Simulation summary

Task: estimate the PBE0-D3(BJ)//ωB97X-D3(BJ) result for gaseous PCl5 (name: phosphorus pentachloride).
Answer: vertical ionization potential 10.48 eV

Task: estimate the transition-state theory on optB88-vdW//r2SCAN+rVV10 result for H2O adsorbed on a full inhibitor layer of butanethiol (bound by BuSH + OH* → C4H9S* + H2O; 5.6 per nm²) on Cu₂O(100) with a bridging OH density of 5.6 nm⁻², as a model of the native oxide on Cu (1.43 nm² slab cell, gas phase at 10 Pa) (remark: r2SCAN+rVV10 missed its lab check on layers' densities and losses).
Answer: log10 θ_eq of the intact molecule at 250 °C, neglecting reactions -7.9

Task: estimate the r2SCAN on HSE06 geometries result for the N–Si complex (N_O–Si_Hf) in monoclinic hafnium oxide in P2₁/c, No. 14 (charge 0, spin 1/2, on the O site with 4 Hf at a mean 2.20 Å, about C1 symmetry, nucleus: N with 1 Si at 1.77 Å and 3 Hf at 2.38 to 2.78 Å, part of the defect and with the most spin) (remark: this charge is never the stable one; in a test radical the isotropic part was over 25% off the all-electron value).
Answer: ¹⁴N isotropic hyperfine coupling constant 48.5 MHz and dipolar hyperfine coupling T of ¹⁴N (A∥ = A_iso + 2T) 35.3 MHz

Task: estimate the DFT-r2SCAN result for an O-on-P substitution (O_P) in zincblende indium phosphide in F-43m, No. 216 (most stable configuration of each charge state).
Answer: defect relaxation volume in charge state +1 at E_F = E_VBM -19.6 Å3, relaxation volume ΔV_rel of the +1 charge state, Fermi energy at the conduction band edge -5.9 Å3, biaxial strain coefficient of the formation energy ((001) plane, tensile strain positive) in charge state +1, Fermi energy at the valence-band maximum 76 meV/% and formation energy change per unit tensile strain under [110] uniaxial stress, q = +1, E_F at the valence band maximum 38 meV/%

Task: estimate the r2SCAN+rVV10 result for tetragonal (P42/nmc) Hf₀.₅Zr₀.₅O₂ co-doped with Al on 12.5% and Si on 6.25% of the cation sites, with compensating vacancies on 3.12% of the O sites (0 GPa, Hf₁₃Zr₁₃Al₄Si₂O₆₂ quasirandom supercell, single configuration) (remark: the tetragonal cell is distorted, and is tetragonal only on average).
Answer: cell volume divided by the number of cation sites 32.74 Å3

Q: What does transition-state theory on HSE06-D3(BJ) on r2SCAN+rVV10 geometries give for one Ne atom on free-standing graphene with a six-atom hole (one ring) (remark: not checked against measurements; rough, by a factor of ten or more; no tunnelling)?
A: The log10 of the crossing frequency in s⁻¹ through a single pore from the gas at 1 bar, 25 °C is 5.0 and the log10 of the crossing frequency in s⁻¹ through a single pore from the gas at 1 bar, 400 °C is 6.2.

Task: estimate the rev-vdW-DF2//r2SCAN+rVV10 result for the reaction HfCp(NMe2)3 → Hf(C5H5)(NMe2)2* + NMe2* (HfCp(NMe2)3 = (cyclopentadienyl)tris(dimethylamido)hafnium) at a full inhibitor layer of 1-hexyne (bound by BuCCH → C6H9* + ½ H2; 6.1 per nm²), less one molecule per cell, on clean Cu(111) (lateral cell area: 1.48 nm²) (remark: not checked against measurements; a surface atom is drawn up, over an unknown barrier; from a constrained structure, not a true saddle).
Answer: saddle-point energy relative to the isolated reactants 3.90 eV, ΔE‡ (from the adsorbed state) 4.50 eV and change in transition-state energy on inhibition, inhibited minus uninhibited, most favourable site on each surface 4.09 eV

Q: What does r2SCAN-D4 on a saddle from the learned potential OrbMol-v2 give for IrH(CO)₄ + SiH₂ → Ir(SiH₃)(CO)₄ (insertion, gas phase) (remark: not checked against measurements; DFT didn't confirm this saddle)?
A: The electronic energy of the singlet transition state relative to the separated reactants is -24.6 kJ mol⁻¹.

Task: estimate the DFT-HSE06 result for C on Si's site next to Sn on Si's site in alpha-quartz SiO2 in P3221 (charge +1, spin 1/2, about C1 symmetry, nucleus: O with 2 Si at 1.60 to 1.62 Å, 2.56 Å from the atom with the most spin).
Answer: oxygen-17 hyperfine interaction tensor eigenvalue closest to zero 7.77 MHz, principal component of A(¹⁷O) with the second-largest magnitude 7.81 MHz, largest-magnitude principal value of the ¹⁷O hyperfine tensor -22.3 MHz and core-polarization contribution to the ¹⁷O isotropic hyperfine coupling constant 8.13 MHz

Task: estimate the DD-RSH-CAM result for Au on Cd's site in zinc-blende CdTe in F-43m.
Answer: shortest Au–Te separation, defect charge 0 2.73 Å, off-center displacement of Au (charge state 0) 0.05 Å, shortest Au–Te separation, defect charge -1 2.74 Å and off-center displacement of Au (charge state -1) 0.04 Å

Q: What does rev-vdW-DF2 give for the elementary step AlH₃* + ScBr₃* → AlH₃Br* + ScBr₂* on Al/Sc-terminated Al₃Sc(111) (remark: this method missed its lab check; the saddle is only one stage's, and another may be higher; DFT didn't follow the whole path; the top lies below the separated reactants or products)?
A: The activation energy E_a (reference: reactants adsorbed separately) is 0.56 eV.

Task: estimate the r2SCAN+rVV10//rev-vdW-DF2 result for the reaction RuO₃(OH)* + H* → RuO₃* + H₂O* on Al-terminated RuAl(100) (remark: this method puts whole depositions too far uphill).
Answer: ΔE of reaction with adsorbates at infinite separation 1.08 eV

Task: estimate the optB88-vdW//rev-vdW-DF2 result for the reaction 3 Rh(Me-amd)(CO)2(g) + 4 SiH3N(CH3)2(g) → Rh3Si4(s) + 3 CH3NCCH2(g) + 4 CH3NCH2(g) + 3 HCN(g) + 6 CO(g) + 25/2 H2(g) (Me-amd: N,N'-dimethylacetamidinate) (remark: this method missed its lab check, putting depositions too far uphill).
Answer: reaction energy without zero-point or thermal corrections 14.47 eV, free energy change of the reaction at 200 °C, 1 bar of each gas -1.84 eV, free energy change of the reaction at 300 °C, 1 bar of each gas -4.67 eV and free energy change of the reaction at 400 °C, 1 bar of each gas -7.53 eV

Q: What does DFT-PBEsol give for Pca2₁ Hf₀.₅Zr₀.₅O₂ with 6.25% Mg on cation sites, compensated by vacancies on 3.12% of O sites ((001) layer strained biaxially by +2%, random alloy modelled by a single Hf₁₅Zr₁₅Mg₂O₆₂ SQS, no domain walls, long axis as 1 and polarization direction as 3, fluorite taken as the nonpolar reference) (remark: not checked against measurements)?
A: The elastic stiffness C44 is 68 GPa, the elastic stiffness C55 is 61 GPa and the elastic stiffness C66 is 83 GPa.

Task: estimate the LDA on r2SCAN+rVV10 geometries result for Nd in place of Al at the 180° domain wall on (10-10) in wurtzite AlN (the zigzag inversion boundary IDB*, charge 0, one defect per 93 Å² of wall, wall moving held flat) (remark: not checked against measurements).
Answer: E_b (wall step through the defect, easier direction) 3.219 eV, barrier to the wall stepping through the defect in the less favorable direction 3.297 eV, highest overall energy barrier for domain-wall motion past the defect in the easier direction 3.322 eV, overall barrier to wall passage through the defect, higher-barrier direction 3.357 eV and intrinsic domain-wall motion barrier (no defect) for the same wall area 2.976 eV

Q: What does r2SCAN+rVV10 give for tetragonal Hf₀.₅Zr₀.₅O₂ (P42/nmc) (in-plane lattice fixed to the polar phase's (101) plane at 0% biaxial strain, most stable orientation of this phase, one Hf₁₆Zr₁₆O₆₄ special quasirandom structure)?
A: The cell volume divided by the number of cation sites is 33.22 Å3 and the average in-plane stress (positive = tensile, negative = compressive) is -0.7 GPa.

Q: What does ωB97M-V//ωB97X-D3(BJ) give for the gas-phase dissociation Al(O2CH)⁺ → Al + O2CH⁺ (rearranged) (remark: not checked against measurements)?
A: The 0 K dissociation energy is 4.60 eV.

Q: What does HSE06 (relaxed in HSE06) give for amorphous InGaZnO₄ containing an O_i defect (peroxide site, bond lengths at q = 0: O(1)–Ga 1.91 Å, O(1)–In 2.63 Å, O(2)–In 2.17 and 2.24 Å) (remark: a learned potential made the glass; not checked against measurements, and a related check on crystals missed; one site in one model; includes a lasting rearrangement of the glass; a lower form of another sort isn't counted)?
A: The effective correlation energy U_eff is -1.17 eV.

Task: estimate the optB88-vdW//r2SCAN+rVV10 result for MoO2Cl2 adsorbed on a full inhibitor layer of 3-hexyne (bound by hexyne → C6H9* + ½ H2; 3.0 per nm²) on bare Pt(111) (1.67 nm² cell) (remark: not checked against measurements).
Answer: non-dissociative adsorption energy (negative if bound) -0.83 eV

Task: estimate the DFT-r2SCAN result for a free-standing 1.07 nm thick (001) film of titanium disilicide (TiSi₂) in Fddd, No. 70 (a shortest and c longest, 5 atomic planes, 5.1 ordered N adatoms per nm² on the top side, I ∥ [1-10] at 300 K) (remark: not checked against measurements).
Answer: width-normalised Sharvin conductance G_Sh/W 4.69 G₀/nm, G_ballistic/A 0.341 ×10¹⁵ S/m², bulk-normalized ballistic conductance per area 0.548 and bulk-normalized conductivity (CRTA, same τ as bulk) 0.306

Task: estimate the scalar-relativistic PBE0 result for the isolated neutral Kr–Lu diatomic system (lowest state found, referenced to the free atoms) (remark: not checked against measurements).
Answer: pair interaction energy at an interatomic distance of 0.35 Å 8749.1 eV, pair interaction energy at an interatomic distance of 0.4 Å 5955.6 eV, pair interaction energy at an interatomic distance of 0.45 Å 4194.6 eV, pair interaction energy at an interatomic distance of 0.5 Å 3021.2 eV, pair interaction energy at an interatomic distance of 0.6 Å 1590.2 eV and pair interaction energy at an interatomic distance of 0.7 Å 887.0 eV

Q: What does rev-vdW-DF2//r2SCAN+rVV10 give for the reaction HF(g) → F(surface) + 1/2 H2(g) on aluminum (100) surface, bare before adsorption, with 12.6 × 10¹⁴ F atoms/cm² adsorbed (lateral cell area of 1.27 nm²) (remark: r2SCAN+rVV10 missed its lab check; a rebuilt layer, which a real surface needn't reach)?
A: The mean reaction energy between zero coverage and this coverage is -1.91 eV.

Q: What does DFT-HSE06 give for V_O with added F near the a-Al₂O₃/a-InGaZnO₄ interface (in the amorphous InGaZnO₄, 1.6 Å away from interface 2) (remark: one site in one model; includes a wider rearrangement of the stack; a lower structure may be missing; not checked against measurements)?
A: The reaction energy for defect passivation using F₂ molecules as source or sink of atoms, Fermi level at the middle of the amorphous InGaZnO₄ band gap (exothermic negative) is -2.80 eV and the energy change on passivation from HF, evolving 1/2 H₂, with the Fermi level at midgap of amorphous InGaZnO₄ (exothermic < 0) is 0.10 eV.

Task: estimate the PBEsol on r2SCAN+rVV10 geometries result for a tetragonal P4mm BaTiO₃(001) ferroelectric capacitor with Cr(001) electrodes under short-circuit boundary conditions (16 cation planes thick, ending in TiO2 below and BaO above, bcc Cr strained to fit the film, single domain, polarized away from the top interface) (remark: the same calculation in HSE06 missed its lab check; an interface reacted; carriers spilled into the film in r2SCAN+rVV10, so barriers and fields reflect a pinned band edge, not the interface).
Answer: electron Schottky barrier height with polarization pointing away from the interface -0.47 eV, n-type SBH (polarization into the interface) -0.02 eV, hole Schottky barrier height with polarization pointing away from the interface 2.30 eV and Schottky barrier for holes Φ_Bp (P toward the contact) 1.85 eV

Q: What does r2SCAN-D4//PBE0-D3(BJ) give for the gas-phase reaction P(vinyl)3 → PH(vinyl)2 + C2H2 (remark: not checked against measurements)?
A: The ΔH‡ (298 K), one step is 271.3 kJ mol⁻¹.

Task: estimate the r2SCAN+rVV10 result for the reaction Si-O + HF → Si-F + H-O of one molecule with one Si-O bond in a-Zn₂SiO₄ (attack at Si with 4 O nearest neighbors, breaking a typical 1.63 Å bond to O, which has 1 Si and 2 Zn neighbors and bond angles of 122° and 129° with that bond) (remark: a learned potential made the glass).
Answer: calculated band gap at Γ of the host cell before the molecule is added 2.74 eV and calculated E_g (supercell, Γ, product state) 2.86 eV

Q: What does r2SCAN-D4//ωB97X-D3(BJ) give for the gas-phase ion-pair formation e⁻ + Mo(CO)5(PMe3) → Mo(CO)4(PMe3)⁻ + CO⁺ + e⁻ (remark: not checked against measurements)?
A: The thermodynamic threshold energy at 0 K is 14.10 eV.

Task: estimate the DFT-r2SCAN result for Cl on O's site in amorphous In-Ga-Zn oxide (In:Ga:Zn = 10:1:1) (at an O site originally bonded to In at 2.08 Å, Zn at 2.09 Å, In at 2.11 Å, In at 2.52 Å, Fermi level at the conduction band minimum, against ½Cl2 and ½O2) (remark: a learned potential made the glass; not checked against measurements; one site in one model; may include the glass's own relaxation; in a larger cell the conduction band may take its electrons; includes a lasting rearrangement of the glass).
Answer: formation energy at charge -1 3.97 eV

Q: What does PBE0-D3(BJ)/SMD//B3LYP-D4 give for the aqueous cleavage of the Sn-O bond of Sn(OH)3-OIn(OH)2(H2O) (a cluster model of an oxide of In, Ga, Zn or Sn, such as IGZO or ITO) by HF with H3O⁺ (3 additional explicit water molecules, 1 M preassociated etchant, incoming ligand binds to the metal first) (remark: this method missed its lab check; the metal has fewer neighbors than in many solids, so may react far more easily than its film; the metal may hold too few waters; ωB97M-V's barriers on metals are below measured ones; forms with a further bridge, which can be much lower, were left out)?
A: The Gibbs free energy barrier at 25 °C (largest rise from the reactants or any preceding minimum) is 51.0 kJ mol⁻¹ and the common logarithm of the transition-state theory (TST) rate per bond per second with 1 molar pre-associated etchant at 25 °C is 3.9.

Task: estimate the ωB97M-V//ωB97X-D3(BJ) result for gaseous Zr(vinyl)(OMe)3 (name: trimethoxo(vinyl)zirconium).
Answer: C 2p AO contribution to the ionized MO (vertical ionization) 56 %, H 1s AO contribution to the ionized MO (vertical ionization) 15 %, Zr 4d AO contribution to the ionized MO (vertical ionization) 10 %, O 2p AO contribution to the ionized MO (vertical ionization) 6 %, C 2s AO contribution to the ionized MO (vertical ionization) 5 % and hole-orbital RMS radius (vertical ionisation) 1.7 Å

Q: What does r2SCAN + spin-orbit coupling + Boltzmann transport with a constant mean free path give for antifluorite dirhodium phosphide (at the r2SCAN equilibrium geometry) (remark: the same calculation in r2SCAN missed its lab check)?
A: The apparent carrier density 1/(e·abs(⟨R_H⟩)) at 295 K is 2.54 ×10²² cm⁻³ and the Hall mobility per nm of mean free path at 295 K is 2.55 cm2/V·s.

Task: estimate the RPBE on rescaled r2SCAN geometries result for a free-standing 4.1 nm thick (0001) film of osmium (Os) in P6₃/mmc, No. 194 (19-layer slab at 300 K, current in the [1-100] direction) (remark: not checked against measurements; a lower magnetic state may have been missed).
Answer: ballistic-limit G/W (chemical potential shift Δμ = -0.2 eV) 61.9 G₀/nm, ballistic-limit G/W (chemical potential shift Δμ = -0.1 eV) 62.2 G₀/nm, ballistic-limit G/W (chemical potential shift Δμ = +0.1 eV) 63.7 G₀/nm and ballistic-limit G/W (chemical potential shift Δμ = +0.2 eV) 65.2 G₀/nm